With PBEsol, we obtain for LaAlSeS in Pm a hole mass (harmonic mean over directions) of 0.880 m_e, a shear modulus (Hill average) of 40.64 GPa, a Young's modulus (Hill average) of 99.93 GPa, a highest zone-centre vibration of the computed cell of 366.6 cm⁻¹, a Poisson's ratio (Hill average) of 0.230 and a longitudinal speed of sound in a polycrystal of 4.721 km/s.
With LDA, we obtain for hexagonal Fe<sub>3</sub>GaSi<sub>2</sub> in P6/mmm, #191 ((0001) in-plane biaxial strain of +1.6%) a net magnetic moment of 0.00 μB/atom.
Calculations on monoclinic Cs<sub>3</sub>KAu<sub>2</sub>AsP in Pm, #6 with r2SCAN+D4 yield a mean electron effective mass of 0.43 m_e.
Calculations on tetragonal PtNiRu<sub>2</sub> in P4/mmm, #123 with WC yield a density of states within about 0.4 eV of the Fermi level of 1.537 states/eV per atom.
Calculations on tetragonal AgIn<sub>2</sub>PSe<sub>2</sub> in I-4m2, #119 ((001) in-plane biaxial strain of +1%) with PBEsol yield a volume of 26.8 Å³/atom.
With PET-OMAD-S (machine-learned potential), we obtain for monoclinic Pt<sub>6</sub>CdAg<sub>3</sub> in Pm, #6 ((010) in-plane biaxial strain of +1.5%) (remark: without LO-TO splitting) a highest zone-center phonon frequency of 204 cm-1.
Calculations on cubic Tl<sub>2</sub>SCl<sub>6</sub> in Fm-3m, #225 with vdW-DF-C09 yield a formation energy of -1.07 eV/atom.
Calculations on tetragonal ordered Cs<sub>1.5</sub>Rb<sub>0.5</sub>Te in P-4m2, #115 (+1.5% biaxial (001) strain at constant perpendicular cell length) with r2SCAN yield a mean distance to the nearest neighbour of 3.869 Å, a shortest distance from Rb to its first shell of neighbours of 3.848 Å and a longest distance from Rb to its first shell of neighbours of 3.848 Å.
Calculations on cubic Fr<sub>2</sub>TlInCl<sub>6</sub> in Fm-3m, #225 with r2SCAN+SOC yield a formation energy of -1.74 eV/atom.
With LDA, we obtain for tetragonal AuAg<sub>2</sub>Sn in I-4m2, #119 a formation energy of -0.06 eV/atom.
Calculations on hexagonal ordered Ba<sub>0.75</sub>Ca<sub>0.25</sub> in P-6m2, #187 with HSE06 (remark: without LO-TO splitting) yield a highest zone-center phonon frequency of 105 cm-1.
With TPSS, we obtain for trigonal Al<sub>3</sub>NPAs in P3m1, #156 a volume of 17.8 Å³/atom.
Calculations on rhombohedral InAl<sub>4</sub>P<sub>4</sub>As in R3m, #160 (ε_[1-100] = +2%, uniaxial) with MACE-MPA-0 (machine-learned potential) yield an energy relative to the unstrained cell of 2.992 meV/atom and a uniaxial stress, positive in tension of 2.163 GPa.
Calculations on hexagonal LaAgCuZn<sub>3</sub> in P-6m2, #187 with LDA yield a calculated band gap of 0.00 eV.
Calculations on tetragonal WRu<sub>2</sub>Ni in P4/mmm, #123 (ε_[001] = -2%, uniaxial) with r2SCAN-L yield a density of states within about 0.2 eV of the Fermi level of 0.595 states/eV per atom, a mean Fermi velocity of 4.539 10⁵ m/s, an energy relative to the unstrained cell of 3.825 meV/atom and a uniaxial stress, positive in tension of -4.325 GPa.
With PBEsol, we obtain for trigonal SnCd<sub>5</sub>Se<sub>5</sub>Te in P3m1, #156 (with the lattice vectors of SnGe<sub>5</sub>Se<sub>5</sub>Te) a density of states within about 0.4 eV of the Fermi level of 0.156 states/eV per atom.
Calculations on orthorhombic ordered In<sub>0.75</sub>Ga<sub>0.25</sub>P in Amm2, #38 with r2SCAN yield a density of 4.356 g/cm³, a mean distance to the nearest neighbour of 2.464 Å, a lattice constant a of 4.098 Å, a lattice constant b of 10.12 Å, a lattice constant c of 9.887 Å and a mean distance from Ga to its 4 nearest neighbours of 2.417 Å.
Calculations on cubic NaYRuH<sub>6</sub> in F-43m, #216 (-2.4% biaxial (111) strain at constant perpendicular cell length) with r2SCAN yield a lowest optical phonon at the zone centre (negative if imaginary) of 178.1 cm⁻¹, a mean electronic relative permittivity of 4.993, a long-wavelength refractive index (mean over directions) of 2.235 and a birefringence (extraordinary less ordinary index) of -0.003.
With HSE06, we obtain for monoclinic Hf<sub>6</sub>VMoSi<sub>4</sub> in C2/m, #12 (remark: doubtful: the average over energy may be far from the value at the Fermi level itself, and can even change the other way) a density of states within about 0.4 eV of the Fermi level of 0.511 states/eV per atom.
Calculations on orthorhombic ordered Sn<sub>0.5</sub>Ge<sub>0.4</sub>Si<sub>0.1</sub> in Imm2, #44 ([001]–[100] shear strain: +2.25%) with r2SCAN yield a density of states within about 0.2 eV of the Fermi level of 0.049 states/eV per atom, an energy relative to the unstrained cell of 1.850 meV/atom and a shear stress of 0.926 GPa.
With PBEsol, we obtain for cubic ordered Hf<sub>0.5</sub>Ti<sub>0.5</sub>Ru in Fm-3m, #225 ((001) in-plane biaxial strain of +1.2%) a lowest optical phonon at the zone centre (negative if imaginary) of 173.4 cm⁻¹.
With r2SCAN, we obtain for cubic Ti<sub>2</sub>PdAg in Fm-3m, #225 a formation energy of -0.17 eV/atom.
Calculations on HgBeZnTe3 in P3m1 with HSE06 yield a formation energy of -0.39 eV/atom.
With PET-OMAD-S (machine-learned potential), we obtain for tetragonal NbW<sub>3</sub> in P4/mmm, #123 a formation energy of -0.03 eV/atom.